- Sn6PbSi3 [Cm]: SevenNet-0 (machine-learned potential) B0 46 GPa
- VTaNbC3 [Cm, monoclinic]: PBEsol volume 10 Å³ per atom
- VZn2Ge [P4/mmm, tetragonal]: r2SCAN (remark: doubtful) volume 14 Å³ per atom
- InAlPBi [Pmm2, orthorhombic]: PBE volume 29 Å³ per atom
- AlBP2 [P-4m2, tetragonal]: r2SCAN (remark: without LO-TO splitting) highest-frequency Γ mode without LO–TO splitting 673 1/cm
- TiVCo2Si2 [Pmc2_1, orthorhombic], uniaxially strained by -1.2% along [001]: PBE d_max from Co to its first coordination shell 2.794 Å, average strain perpendicular to the loading direction 0.345 %
- In3P2Sb [C222_1, orthorhombic]: PBEsol0 (remark: doubtful: it includes the strain energy of another functional's geometry) energy relative to the I-4m2 ordering -11.82 meV atom⁻¹
- manganese bismuthide (MnBi) [P6_3/mmc, hexagonal], +1.2% equibiaxial strain in (0001): LDA electronic DOS in a window of about ±0.2 eV centered on the Fermi energy 0.620 states/eV per atom, Fermi velocity averaged over the Fermi surface 4.615 10⁵ m/s, degree of spin polarisation around EF -4.59 %, largest atomic spin magnetic moment 3.272 μ_B; vs experiment: unstrained MnBi (low-temperature phase (LTP), P63/mmc): ordered moment = 3.8 μB (for Mn, low temperature, approximate, neutron scattering)